gas-phase dissociative ionization e⁻ + GeHEt3 → GeEt3 + H⁺ + 2 e⁻ by ωB97M-V//ωB97X-D3(BJ) (remark: not checked against measurements) => thermochemical threshold energy at 0 K 17.06 eV
gas-phase dissociative ionization e⁻ + SnH2(NMe2)2 → SnH2(NMe2)⁺ + NMe2 + 2 e⁻ by ωB97M-V//ωB97X-D3(BJ) (remark: not checked against measurements) => thermochemical threshold energy at 0 K 9.10 eV
gas-phase ion-pair formation e⁻ + WCp(CO) → WCp⁻ + CO⁺ + e⁻ by r2SCAN-D4//ωB97X-D3(BJ) (remark: not checked against measurements; a ground state's spin is unsure) => thermochemical threshold energy at 0 K 15.75 eV
the gas-phase dissociative electron attachment e⁻ + GeH3Cl → GeH2Cl + H⁻ by ωB97M-V//ωB97X-D3(BJ) (remark: not checked against measurements) => thermochemical threshold energy at 0 K 2.72 eV
dissociative electron attachment to gas-phase MoH$_2$F$_4$ yielding H⁻ and MoHF$_4$ by CCSD(T)//ωB97X-D3(BJ) (remark: not checked against measurements) => thermochemical threshold energy at 0 K 0.87 eV
reaction CHF$_2$Cl(g) + e⁻ → CHFCl⁻(g) + F(g) by CCSD(T)//ωB97X-D3(BJ) (remark: not checked against measurements) => thermochemical threshold energy at 0 K 3.90 eV
dissociative (e,2e) ionization of gas-phase Mo(CO)4(OH2) to H2O⁺ and neutral Mo(CO)4 by ωB97M-V//ωB97X-D3(BJ) (remark: not checked against measurements) => thermochemical threshold energy at 0 K 13.37 eV
the gas-phase dissociative electron attachment e⁻ + GeH2(OH2) → GeH2⁻ + H2O by ωB97M-V//ωB97X-D3(BJ) (remark: not checked against measurements) => thermochemical threshold energy at 0 K -0.53 eV
dissociative electron attachment to gas-phase SnH$_2$F yielding F⁻ and SnH$_2$ by ωB97M-V//ωB97X-D3(BJ) (remark: not checked against measurements) => thermochemical threshold energy at 0 K 0.53 eV
reaction CHFBr$_2$(g) + e⁻ → CHFBr⁻(g) + Br(g) by PBE0-D3(BJ)//ωB97X-D3(BJ) (remark: not checked against measurements) => thermochemical threshold energy at 0 K 1.54 eV
Al(OH)⁺ + H + 2e⁻ channel in electron ionization of gaseous AlH(OH) by CCSD(T)//ωB97X-D3(BJ) (remark: not checked against measurements) => thermochemical threshold energy at 0 K 10.42 eV
gas-phase dissociative electron attachment e⁻ + ScCp2 → ScCp + Cp⁻ by PBE0-D3(BJ)//ωB97X-D3(BJ) (remark: not checked against measurements) => thermochemical threshold energy at 0 K 2.68 eV
H⁺ fragment ion production via e⁻ + VH$_2$ → VH + H⁺ + 2e⁻ in the gas phase by PBE0-D3(BJ)//ωB97X-D3(BJ) (remark: not checked against measurements) => thermochemical threshold energy at 0 K 15.96 eV
the gas-phase dissociative ionization e⁻ + MnS → Mn + S⁺ + 2 e⁻ by r2SCAN-D4//ωB97X-D3(BJ) (remark: not checked against measurements) => thermochemical threshold energy at 0 K 14.14 eV
the gas-phase dissociative ionization e⁻ + InCl2(PH3) → InCl(PH3) + Cl⁺ + 2 e⁻ by CCSD(T)//ωB97X-D3(BJ) (remark: not checked against measurements) => thermochemical threshold energy at 0 K 14.93 eV
gas-phase dissociative ionization e⁻ + SnCl2(NMe2)2 → SnCl(NMe2)2⁺ + Cl + 2 e⁻ by B2GP-PLYP-D3(BJ)//ωB97X-D3(BJ) (remark: not checked against measurements; a ground state's spin is unsure) => thermochemical threshold energy at 0 K 10.54 eV